Simulation summary

formula; system; functional; remark; activation energy [eV]; Ea,rev [eV]
otherwise clean 1 ML Ge/Si(001)-(2×1); "reaction GeCl3* → GeCl2* + Cl* (decomposition of an adsorbed fragment; the group's Cl moves to a surface Ge atom that is two bonds from its site, and its Ge atom bonds to a surface Ge atom that is two bonds from its site) at the two atoms of one dimer (Ge-GeCl3 and Ge-Cl), 2.36 nm² cell"; r²SCAN+rVV10; "this method missed its lab check on barriers; a state with two lone dangling bonds may have a lower, spin-polarized form; may be too high, as neighbouring dimers tilt alike at a saddle"; 0.68; 0.89
otherwise bare InAs(110); "reaction In(CH3)2* → InCH3* + CH3* (decomposition of an adsorbed fragment; the group's CH3 moves to a surface In atom that is three or more bonds from its site, and its In atom bonds to a surface In atom that is bonded to its site) at two bonded surface atoms (In-CH3 and As-In(CH3)2), 1.57 nm² cell"; RPBE//r²SCAN+rVV10; r2SCAN+rVV10 missed its lab check on barriers; 0.65; 0.39